DFT results

Formula  Case  Theory  Bader charge on O in the ground state [e]  O Bader charge (core-hole state, incl. hole charge) [e]  Bader electrons gained by the adsorbate upon core-hole creation (overestimates the charge transfer)
(101)-oriented α-cristobalite SiO₂ with a single-silanol surface concentration of 4.9 × 10¹⁴ cm⁻²  O atom (in a molecule with no bond to the surface; bonded to C and Si; accepting an H bond from O) of intact adsorbed SiMe3(OMe), surface concentration Γ = 0.61 nm⁻²  r²SCAN on r²SCAN+rVV10 geometries  -1.39  -0.80  0.08